formula	system	method	remark	result
β-Si3N4(0001) with 6.0 NH2 and 6.0 NH per nm²	surface N atom (bonded to H and Si, and to Si of the adsorbate; donating an H bond to N; level with the adsorbate-free surface's top heavy atom) beside the adsorbed product of the step N-H* + Si(nPr)Cl3 → N-Si(nPr)Cl2* + HCl, coverage 0.67 per nm²	HSE06 ΔSCF on r2SCAN+rVV10 geometries	its lab check passed, but had no case like this; the product may have lower forms	core-level N 1s binding energy (from the vacuum level of the adsorbate-free surface, calibrated to one measured line) 401.55 eV; core-level N 1s binding-energy shift (relative to the substrate's own line) 1.11 eV
a-SiO2 with OH coverage of 4.1 nm⁻²	N atom (in a molecule with no bond to the surface; bonded to H, N and C) of intact adsorbed benzotriazole, coverage 0.69 per nm²	HSE06 ΔSCF on r2SCAN+rVV10 geometries	its lab check passed, but had no case like this; one small patch, and a learned potential made the glass; the surface is metastable, as it has a lower form	core-level N 1s binding energy (from the vacuum level of the adsorbate-free surface, calibrated to one measured line) 407.06 eV